First-principles data

| compound | space group | system | method | frequency of the lowest Γ-point optical mode (negative values denote imaginary frequencies) [1/cm] |
|---|---|---|---|---|
| SnCdSeTe | Pm, no. 6 | - | DFT (LDA) | 30.96 |
| Ba2SnTiO6 | Fm-3m, no. 225 | -1% biaxial strain in the (001) plane | PET-OMat-S+D3(BJ) (machine-learned potential) | 123.1 |